HfZrO4 in Pc, W on Hf's site next to a vacancy of O, polar orthorhombic phase, Hf and Zr in alternate (001) planes, charge +1, spin 1/2, on the O site with 2 Hf and 2 Zr at a mean 2.19 Å, about C1 symmetry, nucleus: Zr with 6 O at 2.03 to 2.34 Å, 3.35 Å from the atom with the most spin by DD-PBE0 on HSE06 geometries (remark: hardly checked against measurements for such a metal; the isotropic part lacks core polarization) => ⁹¹Zr anisotropic hyperfine coupling constant b (A∥ = a + 2b) 1.14 MHz
monoclinic ZrO2 in P21/c, Mg on Zr's site next to N on O's site, charge +2, spin 1/2, on the O site with 3 Zr at a mean 2.09 Å, about C1 symmetry, nucleus: Zr with 6 O at 2.00 to 2.30 Å and 1 N at 2.63 Å, 2.63 Å from the atom with the most spin by DD-PBE0 on HSE06 geometries (remark: the isotropic part lacks core polarization) => ⁹¹Zr anisotropic hyperfine coupling constant b (A∥ = a + 2b) -2.97 MHz